Computed values

formula & space group & method & result \\
\hline
intermetallic ScIn$_2$Al & P4/mmm, #123 & HSE06 & density of states within about 0.2 eV of the Fermi energy 0.428 states/eV per atom; G$_{VRH}$ 36.29 GPa; modulus of elasticity (Hill average) 93.13 GPa; elastic constant C$_{11}$ 131.3 GPa; elastic constant C$_{12}$ 41.57 GPa; elastic constant C$_{13}$ 44.33 GPa \\
Sc$_3$As$_2$Bi & P-3m1, #164 & PBEsol+U+SOC & density of states within about 0.2 eV of the Fermi energy 0.345 states/eV per atom \\